DFT results

hexagonal La2O3 [P-3m1], Ti substituting for La, charge +2, spin 1/2, about Cs symmetry, nucleus: La with 7 O at 2.34 to 2.80 Å, 2.8 Å from the atom with the most spin, mean of 2 alike; PBEsol on HSE06 geometries (remark: the isotropic part lacks core polarization); isotropic hyperfine constant a_iso of ¹³⁹La -8.18 MHz; ¹³⁹La dipolar hyperfine term A_dip (A∥ = A_iso + 2A_dip) -0.58 MHz